MS0 gives NbHfK₂O₆ [Fm-3m] a DOS within ~0.2 eV of E$_{F}$ of 0.513 states/eV per atom.